Simulation summary

compound  space group  functional  ratio of absorption cross-section to particle volume for a small sphere suspended in water at wavelengths of 400 to 700 nm [μm²/μm³]  ratio of absorption cross-section to particle volume for a small sphere suspended in water at wavelengths of 700 to 1350 nm [μm²/μm³]
Sr2Cu3AgP4  P-4m2  r2SCAN meta-GGA  16  11